r2SCAN run on Y2Pt [Pnma], Ag atom occupying a Pt lattice site, 1 in every 8 substituted finished: substitution energy = 2.42 eV
BEEF-vdW run on Fe5Co2Pd2Ni [P4/mmm] finished: D(E) averaged from about 0.4 eV below to about 0.4 eV above EF = 0.862 states/eV per atom, spin polarisation near the Fermi level = -65.66 %, highest spin moment of any atom = 2.921 Bohr magnetons
GFN1-xTB (tight binding) run on Ge9Si [Cm], In substituting for Ge (site 4 of 9), 1 in 45 finished: computed ε(lowest unoccupied) − ε(highest occupied) = 0.000 eV
PBEsol run on Sr2NiO3Cl [P4/nmm] finished: net magnetization = 0.13 μB per atom
LDA run on MoNi2, (001) film, about 8 Å thick ({0001} on the underlying hexagonal axes), with Pd for the outermost Ni finished: computed Eg = 0.00 eV
r2SCAN+D3(BJ) run on Bi2IBr5 [P1] finished: cell volume per atom = 37.1 Å3/atom
revTPSS run on Pd7WAl16 [P4/mmm], two solute atoms far from each other finished: D(E) averaged from about 0.4 eV below to about 0.4 eV above EF = 0.406 states/eV per atom
r2SCAN run on CdGa4Sb4Se [Cm], Te substituting for Sb (site 2 of 4), 1 in 12 finished: unit-cell parameter a = 7.556 angstrom, lattice constant b = 4.373 angstrom, lattice parameter c = 17.89 angstrom, avg. dopant–NN distance (4 neighbors) = 2.765 angstrom, atomic volume change ΔΩ/Ω0 = 1.480 %
r2SCAN run on Ba2IrBiN [P4/mmm], Ru atom occupying an Ir lattice site, 1 in every 6 substituted finished: D(E) averaged from about 0.4 eV below to about 0.4 eV above EF = 0.377 states/eV per atom
mBEEF run on CaCoSi [P4/nmm], Mn atom occupying a Co lattice site, 1 in every 8 substituted (remark: doubtful: it includes the strain energy of another functional's geometry) finished: substitution energy = 1.26 eV
PET-OMat-S (machine-learned potential) run on Cs2SrMgBi2 [P-4m2], neutral Sr vacancy, 24-atom cell, from the pure elements finished: energy of formation = 3.01 eV
LDA run on AuAgIn [I4mm], Mg atom occupying an In lattice site, dopant: Mg, 20% finished: D(E) averaged from about 0.4 eV below to about 0.4 eV above EF = 0.293 states/eV per atom
PET-MAD-S 1.6 (machine-learned potential) run on TiNb5Mo6(001) [Immm], slab thickness = 6.8 Å finished: specific surface energy = 2.61 J/m2
r2SCAN run on Ag2PdF4(010) [P21/c], slab thickness = 8.7 Å finished: electron affinity χ = 4.59 eV
HISS run on Y6Rh5Ga [Immm], (001) surface, 21.7 Å film finished: computed Eg = 0.00 eV
PET-OMat-S (machine-learned potential) run on α-Si3N4, Se atom occupying a Si lattice site (site 1 of 2), 1 in every 12 substituted finished: substitution energy = 7.71 eV
MACE-MPA-0+D3(BJ) (machine-learned potential) run on Y2V2O7(110) [C2/m], slab thickness = 10.7 Å finished: specific surface energy = 1.04 J/m2
r2SCAN run on Au2Cu4Sn3Bi3 [P3m1], Ag atom occupying an Au lattice site (next to 6 Bi and 2 Cu), 1 in every 6 substituted finished: substitution energy = 0.31 eV
HSE06 run on Mg3La3Pt2Pd [P-62m] finished: D(E) averaged from about 0.2 eV below to about 0.2 eV above EF = 0.615 states/eV per atom
r2SCAN run on ScInSe2 [R-3m] (remark: doubtful) finished: electron effective mass m* = 0.74 mₑ
PET-OMAD-S (machine-learned potential) run on Ta2Nb2C3 [R-3m] finished: cell volume per atom = 12.2 Å3/atom
MACE-MPA-0 (machine-learned potential) run on SrPb2Te3 [P-3m1] finished: heat of formation = -0.86 eV per atom
PET-OMAD-S (machine-learned potential) run on MgZnPb6S8 [P-1] finished: Hill-averaged shear modulus GH = 22.29 GPa, VRH Young's modulus = 57.04 GPa, highest zone-center phonon frequency of the computed cell = 254.6 cm^-1, Hill-averaged Poisson ratio = 0.280, speed of sound (longitudinal, polycrystalline) = 3.217 km s⁻¹, isotropic aggregate VS = 1.779 km s⁻¹
r2SCAN run on Zr6PtIn [Pm-3] finished: unit-cell parameter a = 5.533 angstrom
r2SCAN run on In8PAs6Sb [Fmm2], neutral P-on-As antisite (site 1 of 2), 32-atom cell finished: average nearest-neighbor outward relaxation at the defect site = -0.061 angstrom, maximum atomic displacement in the host lattice = 0.066 angstrom
HSE12s run on ZrTeS4, Se atom occupying a S lattice site (next to 2 Te and 1 Zr) in a sheet, 1 in every 48 substituted (remark: doubtful: the cells may differ in a second way, such as a distortion that only some of them made, so their differences needn't come from the stated change) finished: ionization potential = 6.53 eV
r2SCAN run on TaNbGe [Pnma] finished: cell volume per atom = 17.0 Å3/atom
SOGGA run on CaAu2Si2 [I4/mmm], neutral vacant Ca site, 25-site supercell, all Δμ = 0 relative to the elemental phases finished: energy of formation = 3.74 eV
LDA run on Ir3Rh(0001) [P63/mmc], slab thickness = 6.6 Å finished: D(E) averaged from about 0.2 eV below to about 0.2 eV above EF = 1.776 states/eV per atom
r2SCAN run on Ti6Ru5Ir [Immm] finished: heat of formation = -0.87 eV per atom
HSE06 run on Sc2GaAl3N6 [P3m1], neutral N vacancy (site 6 of 6), 48-atom cell finished: computed maximum gap around the Fermi energy = 1.308 eV, computed ε(lowest unoccupied) − ε(highest occupied) = 0.000 eV
PBEsol run on Si2CGe [Cm], neutral vacant Si site (site 6 of 8), 48-site supercell, all Δμ = 0 relative to the elemental phases finished: energy of formation = 3.05 eV